Calculated properties

compound  symmetry  case  method  remark  result
reaction CH3C(N)NC(CH2)CHO* + O* → CH3C(N)NC(CH2)CO* + OH* on the Cu(111) surface  -  -  harmonic transition-state theory on RPBE//rev-vdW-DF2  -  200 °C forward rate constant per site at unit coverages, log10(k/s⁻¹) 5.1; 300 °C forward rate constant per site at unit coverages, log10(k/s⁻¹) 6.6; 400 °C forward rate constant per site at unit coverages, log10(k/s⁻¹) 7.6; log10 of the backward rate constant in site⁻¹ s⁻¹ at 300 °C and unit coverages 4.8
CH3C on Al/Ni-terminated NiAl(110)  -  -  rev-vdW-DF2  -  closest C(ads)–Ni(surf) contact 1.95 Å; closest C(ads)–Al(surf) contact 2.14 Å; d(C–C) in the adsorbate 1.54 Å; intra-adsorbate C–H bond length 1.10 Å
regular Si-Si bond with added H and OH near the interface of SiO2 on Si(001) (model 2)  -  depth in Si = 1.9 Å, relative to interface 1  HISS  one site in one model; a lower structure may be missing; not checked against measurements  passivation reaction energy (negative if exothermic) exchanging atoms with H2 molecules and O2 molecules (Fermi level at mid-gap of Si) -3.57 eV; passivation reaction energy (negative if exothermic) from H2O (Fermi level at mid-gap of Si) -0.82 eV
charge-compensated Y/Gd co-doped polar orthorhombic HfO2 (Pca2_1) with Y on 3.12% and Gd on 3.12% of cation sites and vacancies on 1.56% of O sites  -  fully relaxed, one Hf30YGdO63 SQS, uniform shift-across (SA) switching path through Pbcm, O passing through the cation planes  GGA-PBEsol  the same calculation in r2SCAN+rVV10 missed its lab check; real films switch at far lower fields  ideal coercive field from the steepest point of the switching energy profile, forward 18.7 MV/cm; theoretical intrinsic coercivity from the steepest slope of the polarization-reversal path, backward 18.5 MV/cm
the gas-phase reaction CoCp(CO)2 + C6H5OH → Co(OC6H5)(CO)2 + CpH  -  second reactant: a molecular model of a phenolic hydroxyl; surface modeled: an oxidised carbon mask, or a resist  ωB97M-V//ωB97X-D3(BJ)  not checked against measurements; the saddle lies below the separated products  transition-state enthalpy relative to the separated reactants at 298 K for the triplet pathway 83.5 kJ/mol
isolated Ru(ads) on biaxially strained Mo(110) (ε = −3%, compressive)  -  -  r²SCAN+rVV10  -  adatom–Mo bond length (shortest) at the most stable site 2.36 Å; had at the global-minimum site (zero at the clean surface's outermost atom) 1.84 Å; Bader charge at the most stable site -0.58 e; unsigned Hirshfeld spin moment of the adatom in its ground-state adsorption site 0.00 μ_B
fluorosilicate glass (SiOF) with 7% F (modelled as Si36F8O68)  -  reaction Si-F + NH3 → Si-NH2 + HF of one molecule with one Si-F bond, at one 1.58 Å bond picked for a low transition state, with the attacked Si bonded to F at 1.58, O at 1.60, O at 1.61 and O at 1.62 Å, and the leaving F to Si at 1.58 Å, the 1st of 2 such  PBE0-D3(BJ) on r²SCAN+rVV10 geometries  not checked against measurements; the glass is a bond-switching model  energy of the pre-reaction complex relative to the gas-phase molecule and the bare glass -0.18 eV
CoSi2  Fm-3m  Si randomly substituted for Co, Co-site fraction 9%, overall site fraction 2.9/100  GGA-PBEsol  -  density 4.89 g/cm³; (V − V_perfect)/V_perfect at equal number of lattice sites (uncertainty ≥ 0.5 pp) 1.7 %
clean (111) surface of platinum  -  reaction MoCl5 → MoCl4* + Cl* at a full inhibitor layer of acetic acid (bound by AcOH → C2H3O2* + ½ H2; 7.2 per nm²), less one molecule per cell,, A = 1.67 nm², P = 10 Pa  transition-state theory on optB88-vdW//r²SCAN+rVV10  not checked against measurements; each molecule is taken to wait as the bound ion; the adsorbed precursor is ionized, so this holds only at about one per cell; the inhibitors move aside, over an unknown barrier; with estimated vibrations  log10 of the forward rate constant from the adsorbed state (s⁻¹) at 400 °C -0.6
step Al(N(CH3)2)I2* → AlI2* + N(CH3)2* on the Al/Sc-terminated Al3Sc(111) surface  -  -  harmonic transition-state theory on r²SCAN+rVV10//rev-vdW-DF2  the same calculation in rev-vdW-DF2 missed its lab check on barriers  log10(kf/s⁻¹) at 200 °C 3.6; log10(kf/s⁻¹) at 300 °C 5.4; log10(kf/s⁻¹) at 400 °C 6.6; log10 of the backward rate constant in site⁻¹ s⁻¹ at 300 °C and unit coverages 8.9; log10 of the reactive sticking probability at 300 °C 0.0
reaction NiF* → Ni* + F* on the Ni/Si-terminated NiSi(111) surface  -  -  harmonic transition-state theory on rev-vdW-DF2  this method missed its lab check on barriers; a bond is so stretched that an adsorbate may be little more than its pieces; no saddle was found on the path  log10(kf/s⁻¹) at 200 °C 13.0; log10(kf/s⁻¹) at 300 °C 13.1; log10(kf/s⁻¹) at 400 °C 13.1
amorphous HfO2 with 6.7 OH/nm²  -  reaction O-H* + MoOF4 → O-MoOF3* + HF, in-plane cell area 1.19 nm²  rev-vdW-DF2//r²SCAN+rVV10  not checked against measurements; one patch of a glass that a learned potential made  ΔEr for forming the adsorbed products from the non-interacting reactants -1.18 eV; energy of the separated products relative to the separated reactants -0.53 eV; reaction energy including product desorption, relative to the separated reactants, with the surface annealed -1.17 eV; gaseous product desorption energy 0.66 eV
surface reaction SiHBr2(a) → SiHBr(a) + Br(a) on the Si termination of TiSi(210) (unit cell axes b < c < a)  -  -  harmonic transition-state theory on r²SCAN+rVV10//rev-vdW-DF2  the same calculation in rev-vdW-DF2 missed its lab check on barriers  log10(kf/s⁻¹) at 200 °C 11.4; log10(kf/s⁻¹) at 300 °C 11.7; log10(kf/s⁻¹) at 400 °C 11.8; log10 of the backward rate constant in site⁻¹ s⁻¹ at 300 °C and unit coverages 11.1
[Si(C9H6NO)(OH)3](aq)  -  trigonal bipyramidal, singlet, ligand bound by 1 phenolic O and 1 ring N; ligand, in any protonation state: 8-hydroxyquinolinate  B3LYP-D4/C-PCM with no outer waters  -  O–H bond length of the H with the most positive partial charge 0.969 Å; ZPE 460.7 kJ/mol; coordination number of silicon 5
Gd-doped polar orthorhombic ZrO2 (Pca2₁) with Gd on 6.25% of cation sites and charge-compensating vacancies on 1.56% of O sites  -  (001) film, εxx = εyy = -1%, single SQS cell (Zr30Gd2O63)  LDA  not checked against measurements  mean static dielectric constant at fixed strain 39.2; static relative permittivity εr along the film normal at constant strain 67.2; mean electronic dielectric constant 5.41; ε11^S (static, a = long axis) 21.1; εb at fixed strain (static) 29.2; polar-axis (c) static dielectric constant, strain-clamped 67.2
amorphous InGaZnO4 (cooled at 3 K/ps)  -  Ga atom (neighbours O at 1.87, 1.90, 1.96, 1.96 and 2.02 Å; nearest metal In at 2.95 Å; 4.26 Å from the defect) at interstitial H (charge 0; as H on metal; nearest metals Zn at 1.8 Å, Ga at 2.7 Å, Zn at 2.8 Å, Ga at 3.1 Å and Ga at 3.2 Å)  r²SCAN  a learned potential made the glass; this method's Ga and In couplings were 30 to 70% too small in two measured radicals; the isotropic part lacks core polarization; this form is never the stable one in HSE06  ⁶⁹Ga isotropic hyperfine coupling constant 6.0 MHz; ⁶⁹Ga principal hyperfine coupling (smallest in magnitude) 3.5 MHz; ⁶⁹Ga hyperfine coupling Ayy (intermediate-magnitude principal value) 3.6 MHz; largest-magnitude ⁶⁹Ga A-tensor principal component 10.8 MHz
gas-phase reaction Hf(CH3O)3Cp + SiH3NHSiH3 → Hf(N(SiH3)2)(CH3O)3 + CpH  -  second reactant: a molecular model of an imide bridge; surface modeled: silicon nitride  ωB97M-V//ωB97X-D3(BJ)  not checked against measurements  activation enthalpy at 298 K relative to the separated reactants on the singlet surface 97.0 kJ/mol
Au  Fm-3m  migration of a substitutional Mn impurity atom into a neighboring V_Au, jump vector (0, 0.5, 0.5) in fractional coordinates, jump length 2.92 Å  r²SCAN  not checked against measurements  saddle-point energy relative to the initial state 0.55 eV
diamond cubic Si  -  C_Si-N_i, charge 0, C1 symmetry, atom: the defect's C, with 4 Si as neighbours  r²SCAN  -  largest principal self-force constant with all other atoms frozen 17.2 eV/Å²; self-force constant along the middle principal axis with the rest of the lattice frozen 13.9 eV/Å²; self-force constant along the softest principal axis with the rest of the lattice frozen 12.9 eV/Å²
Si3N4/Si(001)  -  Si atom (bonded to 4 Si at 2.39 to 2.61 Å; 2.4 Å from the defect's centre; 2.3 Å into the Si from the interface) at a Si vacancy with added 2 H (charge 0; 4.3 Å into the Si from the interface) in a stack  PBEsol ΔSCF on HSE06 geometries  atoms' shifts narrowly missed their lab check; one small model of the interface; the frozen core made Si's shifts 12% too large in test molecules  XPS binding-energy shift of Si 2p from the same atom's defect-free value 0.15 eV; Si 2p ΔBE, initial-state part (with defect minus without, same atom) 0.44 eV; final-state component of the Si 2p CLS vs. the same atom in the defect-free cell -0.29 eV
O_i in a-In-Zn-O (In:Zn = 5:1)  -  peroxo species when q = 0, r(O–In) = 2.19, 2.20, 2.64 Å and, for the partner atom, r(O′–In) = 2.13, 2.29 Å  DD-PBE0  a learned potential made the glass; not checked against measurements, and a related check on crystals missed; one site in one model; includes a lasting rearrangement of the glass  (0/-2) thermodynamic transition level below the conduction band edge 0.49 eV; (0/-2) thermodynamic transition level above the valence band edge 2.05 eV
Ti diffusion in bulk hcp Ru  -  -  r²SCAN  this method missed its lab check  Q (formation + migration) 5.06 eV
β-Si3N4(0001) with 6.0 NH2 and 6.0 NH per nm²  -  C atom (in C5MoO5; bonded to O and Mo; C-O 1.15 Å, C-Mo 1.97 Å) of the adsorbed product of the step Mo(CO)6 → Mo(CO)5* + CO, coverage 0.67 per nm²  r²SCAN ΔSCF on r²SCAN+rVV10 geometries  not checked against measurements; the product may have lower forms  core-level C 1s binding-energy shift (relative to C bonded to O and Mo in gaseous hexacarbonylmolybdenum) -3.01 eV; initial-state part of the C 1s shift (relative to C bonded to O and Mo in gaseous hexacarbonylmolybdenum) -2.05 eV; final-state (screening) part of the C 1s shift (relative to C bonded to O and Mo in gaseous hexacarbonylmolybdenum) -0.96 eV
gaseous GeMeCl2  -  name: dichloro(methyl)germanium  ωB97M-V//ωB97X-D3(BJ)  -  E(cation, optimized) − E(cation, neutral geometry) -1.14 eV; E(anion//anion) − E(anion//neutral) -0.88 eV
amorphous In2O3  -  O atom (bonded to 4 In at 2.11 to 2.23 Å), no defects, quench #2  r²SCAN with semicore states  such values missed their lab check; a learned potential made the glass  C_Q (e²qQ/h) of ¹⁷O -2.31 MHz
pre-reaction adduct in the vapor-phase ligand substitution TaBr5 + SiH3N(CH3)2 → Ta(N(CH3)2)Br4 + SiH3Br  -  singlet state  r²SCAN-D4//ωB97X-D3(BJ)  not checked against measurements  H(298 K) − ΣH(free reactants, 298 K) -58.1 kJ/mol
Ga dangling bond with two As and one O back-bond near the Al2O3/Ga-terminated GaAs(001) interface  -  0.8 Å into the GaAs from interface 1, the upper cation-terminated (001) face of GaAs against Al2O3, total charge 0, reaction: Ga• + H2O → Ga-OH + H  r²SCAN+rVV10  one path at one site in one model; the released atom ends up bonded, not free; an end point may not be fully relaxed; the path dips below its start; not checked against measurements  activation barrier in the forward direction 0.62 eV
Fe–Y pair (neutral atoms, isolated)  -  collision: head-on, energy: CM frame, electronic state: lowest found  scalar-relativistic r²SCAN  not checked against measurements  minimum internuclear distance at a collision energy of 1000 eV 0.586 Å; minimum internuclear distance at a collision energy of 3000 eV 0.4067 Å
the gas-phase reaction Sc(MeCp)3 → Sc(cyclo[C(CH2)CHCHCHCH])(MeCp) + cyclo[C(CH3)CHCH2CHCH]  -  -  transition-state theory on CCSD(T)//PBE0-D3(BJ) with Lindemann falloff  the same calculation in ωB97M-V missed its lab check on main-group rates; the saddle lies below the separated products; a bond opens before this saddle, over an unknown barrier  log10 of the upper limit to the rate constant in s⁻¹ at 300 °C in 100 Pa of N2 -4.1
Si dangling bond backed by two Si and one O near the SiO2/Si0.75Ge0.25(001) interface, with the Si0.75Ge0.25 strained to Si  -  0.7 Å into the Si0.75Ge0.25 from interface 2, total charge 0, reaction: Si• + HF → Si-F + H  r²SCAN  one path at one site in one model; the released atom ends up bonded, not free; not checked against measurements  activation barrier in the forward direction 0.78 eV; activation energy for the reverse reaction, Ea,r 1.69 eV; energy change of the reaction (products minus reactants) -0.92 eV
zincblende GaAs  -  O_As-V_Ga, charge-state-specific ground-state geometry  DD-r²SCAN  -  Ω_rel for q = -2 with EF at the valence-band maximum -30.8 Å3; trace of the relaxation volume tensor for q = -2, EF at the CBM -67.1 Å3; rate of change of the formation energy with equibiaxial tensile strain in (001), charge -2, Fermi level at the top of the valence band 165 meV/%; dE_f/dε for uniaxial stress ∥ [110] (ε > 0 in tension, q = -2, EF = E_VBM, min. over orientations) 52 meV/%; maximum strain derivative of the defect formation energy over orientations, uniaxial tension along [110], charge state -2, Fermi level at the VBM 110 meV/%
the gas-phase dissociation P2H4 → PH2 + PH2  -  parent molecule: diphosphane  CCSD(T)//ωB97X-D3(BJ)  not checked against measurements  0 K bond dissociation energy 2.36 eV